Calculated properties

PBE0-D3(BJ)/SMD//B3LYP-D4 with no outer waters and a literature proton hydration energy run on aqueous [WO2F2(H2O)2]/[WOF2(OH)2]⁻ couple with release of H2O (remark: the same calculation in ωB97M-V/SMD missed its lab check; the method's mean absolute error on like measurements is 0.38 V) finished: standard electrode potential vs SHE = -0.51 V
DFT-PBEsol run on lutetium-doped ZrO2 in the polar Pca2_1 phase, Lu on 6.25% of cation sites with compensating V_O on 1.56% of O sites, (111) film at 0% biaxial strain, one quasi-random Zr30Lu2O63 cell, uniform polarization reversal through the tetragonal structure (remark: the same calculation in r2SCAN+rVV10 missed its lab check; real films switch at far lower fields) finished: intrinsic coercive field from max. dE/dP along the path, forward switching = 7.9 MV/cm, ideal coercive field from the steepest point of the switching energy profile, backward = 7.1 MV/cm